Simulation summary

## wurtzite AlN, Y$_{\mathrm{Al}}$-N$_{\mathrm{i}}$, charge 0, spin 1/2, about Cs symmetry, nucleus: Al with 5 N at 1.88 to 1.91 Å, 1.9 Å from the atom with the most spin
HSE06 results
remark: the isotropic part lacks core polarization
a$_{iso}$(²⁷Al): -11.8 MHz
axial part b of the aluminum-27 hyperfine interaction (A∥ = A$_{iso}$ + 2b): 0.99 MHz